Computed values

PaMn2 (I4/mmm) was studied in DFT-r2SCAN, where its E_p,mid/E_p,max of the three principal plasma energies equals 1, its planar-surface α_s equals 37 %, its T_vis (daylight, 10 nm thick film) equals 20 %, its plasmonic quality factor −ε_1/ε_2 at 633 nm equals 0.44, its spectral reflectance at 633 nm equals 68 % and its reflectance contrast between polarisations at 633 nm equals 3 points.
Within DFT-r2SCAN, Cu₄SiAsSe₄ (I4̄) is found to have an E_p,mid/E_p,max of the three principal plasma energies of 1, a planar-surface α_s of 61 %, a T_vis (daylight, 200 nm thick film) of 3 %, a plasmonic quality factor −ε_1/ε_2 at 555 nm of 0.00, a spectral reflectance at 555 nm of 14 % and a reflectance contrast between polarisations at 555 nm of 4 points.
RhTe (R3̄m) was studied in DFT-r2SCAN, where its E_p,mid/E_p,max of the three principal plasma energies equals 1, its planar-surface α_s equals 39 %, its plasmonic quality factor −ε_1/ε_2 at 1064 nm equals 0.00, its spectral reflectance at 1064 nm equals 54 % and its reflectance contrast between polarisations at 1064 nm equals 6 points.
Within r2SCAN+rVV10, InSn₄Sb₇ (P3̄m1) is found to have an E_p,mid/E_p,max of the three principal plasma energies of 1, a planar-surface α_s of 16 %, a T_vis (daylight, 10 nm thick film) of 14 %, a plasmonic quality factor −ε_1/ε_2 at 633 nm of 1.48, a spectral reflectance at 633 nm of 84 % and a reflectance contrast between polarisations at 633 nm of 1 points.
Within r2SCAN+rVV10, Si₃C (P4̄m2) is found to have an E_p,mid/E_p,max of the three principal plasma energies of 1, a planar-surface α_s of 70 %, a T_vis (daylight, 10 nm thick film) of 63 %, a plasmonic quality factor −ε_1/ε_2 at 1064 nm of 0.00, a spectral reflectance at 1064 nm of 27 % and a reflectance contrast between polarisations at 1064 nm of 3 points.
Within DFT-r2SCAN, Pd4S (P-421c) is found to have an E_p,mid/E_p,max of the three principal plasma energies of 1, a planar-surface α_s of 45 %, a T_vis (daylight, 10 nm thick film) of 32 %, a plasmonic quality factor −ε_1/ε_2 at 633 nm of 0.01, a spectral reflectance at 633 nm of 50 % and a reflectance contrast between polarisations at 633 nm of 2 points.
AgAl (P6̄m2) was studied in DFT-r2SCAN, where its E_p,mid/E_p,max of the three principal plasma energies equals 0.97, its planar-surface α_s equals 28 %, its plasmonic quality factor −ε_1/ε_2 at 1064 nm equals 0.22, its spectral reflectance at 1064 nm equals 69 % and its reflectance contrast between polarisations at 1064 nm equals 12 points.
Within DFT-r2SCAN, BaAg₉ (Cmmm) is found to have an E_p,mid/E_p,max of the three principal plasma energies of 0.72, a planar-surface α_s of 24 %, a plasmonic quality factor −ε_1/ε_2 at 1064 nm of 1.38, a spectral reflectance at 1064 nm of 82 % and a reflectance contrast between polarisations at 1064 nm of 15 points.
Within DFT-r2SCAN, Hf6N5 (C2/m) is found to have an E_p,mid/E_p,max of the three principal plasma energies of 1, a planar-surface α_s of 35 %, a T_vis (daylight, 10 nm thick film) of 19 %, a plasmonic quality factor −ε_1/ε_2 at 633 nm of 0.38, a spectral reflectance at 633 nm of 66 % and a reflectance contrast between polarisations at 633 nm of 8 points.
Ta₉As (P4/nmm) was studied in r2SCAN+rVV10, where its E_p,mid/E_p,max of the three principal plasma energies equals 1, its planar-surface α_s equals 36 %, its T_vis (daylight, 10 nm thick film) equals 33 %, its plasmonic quality factor −ε_1/ε_2 at 633 nm equals 0.07, its spectral reflectance at 633 nm equals 46 % and its reflectance contrast between polarisations at 633 nm equals 2 points.
CaNiGa₂ (Cmcm) was studied in r2SCAN+rVV10, where its E_p,mid/E_p,max of the three principal plasma energies equals 0.90, its planar-surface α_s equals 40 %, its T_vis (daylight, 10 nm thick film) equals 36 %, its plasmonic quality factor −ε_1/ε_2 at 633 nm equals 0.32, its spectral reflectance at 633 nm equals 55 % and its reflectance contrast between polarisations at 633 nm equals 5 points.
Ca₄GaSn₃ (Pmm2) was studied in DFT-r2SCAN, where its E_p,mid/E_p,max of the three principal plasma energies equals 0.57, its planar-surface α_s equals 56 %, its T_vis (daylight, 10 nm thick film) equals 25 %, its plasmonic quality factor −ε_1/ε_2 at 800 nm equals 0.00, its spectral reflectance at 800 nm equals 42 % and its reflectance contrast between polarisations at 800 nm equals 19 points.
NiRh₃Si₈ (Pm3̄m) was studied in DFT-r2SCAN, where its E_p,mid/E_p,max of the three principal plasma energies equals 1, its planar-surface α_s equals 42 %, its T_vis (daylight, 10 nm thick film) equals 40 %, its plasmonic quality factor −ε_1/ε_2 at 633 nm equals 0.32, its spectral reflectance at 633 nm equals 51 % and its reflectance contrast between polarisations at 633 nm equals 0 points.
Within DFT-r2SCAN, CaNbN₂ (R3̄m) is found to have an E_p,mid/E_p,max of the three principal plasma energies of 1, a planar-surface α_s of 56 %, a T_vis (daylight, 10 nm thick film) of 59 %, a plasmonic quality factor −ε_1/ε_2 at 633 nm of 0.00, a spectral reflectance at 633 nm of 20 % and a reflectance contrast between polarisations at 633 nm of 3 points.
Within r2SCAN+rVV10, TbSb (Fm-3m) is found to have an E_p,mid/E_p,max of the three principal plasma energies of 1, a planar-surface α_s of 60 %, a T_vis (daylight, 10 nm thick film) of 36 %, a plasmonic quality factor −ε_1/ε_2 at 633 nm of 0.00, a spectral reflectance at 633 nm of 39 % and a reflectance contrast between polarisations at 633 nm of 0 points.
Ca₅Al₆ (Cmmm) was studied in DFT-r2SCAN, where its E_p,mid/E_p,max of the three principal plasma energies equals 0.53, its planar-surface α_s equals 38 %, its plasmonic quality factor −ε_1/ε_2 at 1064 nm equals 0.00, its spectral reflectance at 1064 nm equals 65 % and its reflectance contrast between polarisations at 1064 nm equals 36 points.
Within DFT-r2SCAN, Sn₃Sb₂Te₂ (R3̄m) is found to have an E_p,mid/E_p,max of the three principal plasma energies of 0.93, a planar-surface α_s of 23 %, a T_vis (daylight, 10 nm thick film) of 17 %, a plasmonic quality factor −ε_1/ε_2 at 350 nm of 1.46, a spectral reflectance at 350 nm of 72 % and a reflectance contrast between polarisations at 350 nm of 1 points.
Ta₂Fe₃Co (P6₃/mmc) was studied in DFT-r2SCAN, where its E_p,mid/E_p,max of the three principal plasma energies equals 0.88, its planar-surface α_s equals 38 %, its T_vis (daylight, 10 nm thick film) equals 15 %, its plasmonic quality factor −ε_1/ε_2 at 633 nm equals 0.00, its spectral reflectance at 633 nm equals 60 % and its reflectance contrast between polarisations at 633 nm equals 1 points.
Within DFT-r2SCAN, Mg₅Cd₂Ga (I4/mcm) is found to have an E_p,mid/E_p,max of the three principal plasma energies of 0.83, a planar-surface α_s of 13 %, a T_vis (daylight, 10 nm thick film) of 20 %, a plasmonic quality factor −ε_1/ε_2 at 532 nm of 2.36, a spectral reflectance at 532 nm of 86 % and a reflectance contrast between polarisations at 532 nm of 6 points.
Within DFT-r2SCAN, Pd₂Cu₅Be₅ (P4/nmm) is found to have an E_p,mid/E_p,max of the three principal plasma energies of 1, a planar-surface α_s of 15 %, a T_vis (daylight, 10 nm thick film) of 51 %, a plasmonic quality factor −ε_1/ε_2 at 532 nm of 2.23, a spectral reflectance at 532 nm of 78 % and a reflectance contrast between polarisations at 532 nm of 1 points.
CaTb₃Sc₄Te₈ (R3̄m) was studied in DFT-r2SCAN, where its E_p,mid/E_p,max of the three principal plasma energies equals 0.99, its planar-surface α_s equals 51 %, its T_vis (daylight, 10 nm thick film) equals 82 %, its plasmonic quality factor −ε_1/ε_2 at 633 nm equals 0.22, its spectral reflectance at 633 nm equals 29 % and its reflectance contrast between polarisations at 633 nm equals 12 points.
AlHf₃S₆ (I4₁/amd) was studied in r2SCAN+rVV10, where its E_p,mid/E_p,max of the three principal plasma energies equals 1, its planar-surface α_s equals 68 %, its T_vis (daylight, 10 nm thick film) equals 69 %, its plasmonic quality factor −ε_1/ε_2 at 633 nm equals 0.00, its spectral reflectance at 633 nm equals 28 % and its reflectance contrast between polarisations at 633 nm equals 6 points.
cubic Laves phase UMn₂ was studied in DFT-r2SCAN, where its E_p,mid/E_p,max of the three principal plasma energies equals 1, its planar-surface α_s equals 36 %, its T_vis (daylight, 10 nm thick film) equals 16 %, its plasmonic quality factor −ε_1/ε_2 at 633 nm equals 0.26, its spectral reflectance at 633 nm equals 64 % and its reflectance contrast between polarisations at 633 nm equals 0 points.
Within DFT-r2SCAN, AlB2-type ThSi₂ is found to have an E_p,mid/E_p,max of the three principal plasma energies of 1, a planar-surface α_s of 31 %, a T_vis (daylight, 10 nm thick film) of 27 %, a plasmonic quality factor −ε_1/ε_2 at 633 nm of 0.84, a spectral reflectance at 633 nm of 66 % and a reflectance contrast between polarisations at 633 nm of 37 points.
Cu₁₃Al₂SnS₁₆ (Cm) was studied in DFT-r2SCAN, where its E_p,mid/E_p,max of the three principal plasma energies equals 0.71, its planar-surface α_s equals 72 %, its T_vis (daylight, 200 nm thick film) equals 0.00 %, its plasmonic quality factor −ε_1/ε_2 at 555 nm equals 0.00, its spectral reflectance at 555 nm equals 26 % and its reflectance contrast between polarisations at 555 nm equals 18 points.
Within DFT-r2SCAN, La₃CCl₃ (I4₁32) is found to have an E_p,mid/E_p,max of the three principal plasma energies of 1, a planar-surface α_s of 68 %, a T_vis (daylight, 200 nm thick film) of 3 %, a plasmonic quality factor −ε_1/ε_2 at 555 nm of 0.00, a spectral reflectance at 555 nm of 15 % and a reflectance contrast between polarisations at 555 nm of 0 points.
ScCu3Ga2 (P63/mmc) was studied in DFT-r2SCAN, where its E_p,mid/E_p,max of the three principal plasma energies equals 1, its planar-surface α_s equals 35 %, its T_vis (daylight, 10 nm thick film) equals 23 %, its plasmonic quality factor −ε_1/ε_2 at 633 nm equals 0.36, its spectral reflectance at 633 nm equals 60 % and its reflectance contrast between polarisations at 633 nm equals 15 points.
ordered InSb₀.₁₂₅As₀.₈₇₅ (F4̄3m) was studied in r2SCAN+rVV10 (remark: only rough, in a semimetal), where its E_p,mid/E_p,max of the three principal plasma energies equals 1.
Within DFT-r2SCAN, Cu5NiGa2S8 (Imm2) is found to have an E_p,mid/E_p,max of the three principal plasma energies of 0.90, a planar-surface α_s of 57 %, a T_vis (daylight, 200 nm thick film) of 3 %, a plasmonic quality factor −ε_1/ε_2 at 555 nm of 0.00, a spectral reflectance at 555 nm of 13 % and a reflectance contrast between polarisations at 555 nm of 3 points.
Ba₃LaSi₄ (Pmm2) was studied in DFT-r2SCAN, where its E_p,mid/E_p,max of the three principal plasma energies equals 0.55, its planar-surface α_s equals 58 %, its T_vis (daylight, 10 nm thick film) equals 36 %, its plasmonic quality factor −ε_1/ε_2 at 300 nm equals 0.22, its spectral reflectance at 300 nm equals 46 % and its reflectance contrast between polarisations at 300 nm equals 11 points.
Within DFT-r2SCAN, Ca₃Y₂Te₂SeS₂ (R3m) (wavelength: 633, thickness: 10) (remark: only rough, in a semimetal) is found to have an E_p,mid/E_p,max of the three principal plasma energies of 1.
Within DFT-r2SCAN, ordered Mg₀.₂₅Cd₀.₇₅ (Pm3̄m) is found to have an E_p,mid/E_p,max of the three principal plasma energies of 1, a planar-surface α_s of 10 %, a T_vis (daylight, 10 nm thick film) of 19 %, a plasmonic quality factor −ε_1/ε_2 at 633 nm of 1.36, a spectral reflectance at 633 nm of 80 % and a reflectance contrast between polarisations at 633 nm of 0 points.